Computed values

AuS (C2/m)
functional: HSE06 + SOC
Seebeck coefficient along the most conductive principal axis at 600 K without doping: -274 uV/K
Seebeck coefficient along the most conductive principal axis at 900 K without doping: -219 uV/K
Seebeck coefficient α without doping (second most conductive axis, T = 600 K): -520 uV/K
Seebeck coefficient α without doping (second most conductive axis, T = 900 K): -361 uV/K
Seebeck coeff. (intrinsic, 3rd most conductive direction, 600 K): 315 uV/K
Seebeck coeff. (intrinsic, 3rd most conductive direction, 900 K): 238 uV/K

Ag₂GeTe₂S (Cmc2₁, #36)
functional: HSE06 + SOC
intrinsic Seebeck coefficient at 600 K: -367 uV/K
intrinsic Seebeck coefficient at 900 K: -187 uV/K

CdInPS (R3m, #160)
functional: HSE06 + SOC
intrinsic Seebeck coefficient at 900 K: -542 uV/K

HfCu₂P₂ (P3̄m1, #164)
functional: r²SCAN + SOC
remark: The undoped crystal's own electrons and holes change the coefficient by 10 μV/K or more up to 10²¹ per cm³ at 300 K, up to 10²¹ at 600 K and up to 10²¹ at 900 K, and the second set's often at heavier doping and lower temperature too. Those values, of which some even have their sign reversed, hang on the overlap, and on giving electrons and holes the same relaxation time. r2SCAN can close a real gap
intrinsic Seebeck coefficient at room temperature: -3 uV/K
intrinsic Seebeck coefficient at 600 K: -4 uV/K
intrinsic Seebeck coefficient at 900 K: -4 uV/K

chalcopyrite ZnSnSb₂
functional: r²SCAN + SOC
remark: The undoped crystal's own electrons and holes change the coefficient by 10 μV/K or more up to 10¹⁸ per cm³ at 300 K, up to 10¹⁹ at 600 K and up to 10²⁰ at 900 K, and the second set's often at heavier doping and lower temperature too. Those values, of which some even have their sign reversed, hang on the gap, and on giving electrons and holes the same relaxation time. r2SCAN usually makes a gap too narrow
intrinsic Seebeck coefficient at room temperature: -112 uV/K
intrinsic Seebeck coefficient at 600 K: -121 uV/K
intrinsic Seebeck coefficient at 900 K: -108 uV/K

Ba2ZrSe2S2 (I4/mmm)
functional: HSE06 + SOC
intrinsic Seebeck coefficient along the a axis at 600 K: -742 uV/K
intrinsic Seebeck coefficient along the a axis at 900 K: -522 uV/K
thermoelectric power of the undoped crystal parallel to the c axis at 600 K: 1137 uV/K
thermoelectric power of the undoped crystal parallel to the c axis at 900 K: 857 uV/K

RhSeF (P3m1)
functional: HSE06 + SOC
intrinsic Seebeck coefficient along the a axis at 900 K: -336 uV/K
thermoelectric power of the undoped crystal parallel to the c axis at 900 K: 360 uV/K

NaCdAs (Pnma, #62)
functional: HSE06 + SOC
intrinsic Seebeck coefficient at room temperature: -223 uV/K
intrinsic Seebeck coefficient at 600 K: -135 uV/K
intrinsic Seebeck coefficient at 900 K: -110 uV/K